Compound & Space group & Method & Largest atom-resolved magnetic moment [Bohr magnetons] & μ$_{0M}$ [T] & abs((N_↑ − N_↓)/(N_↑ + N_↓)) at E$_{F}$ [%] & Energy advantage of parallel spin alignment over the best alternative arrangement [meV per magnetic atom] \\
\hline
SrCu2ZnO4 & P4/mmm & DFT-r2SCAN & 0.50 & 0.00 & 0.0 & -59 \\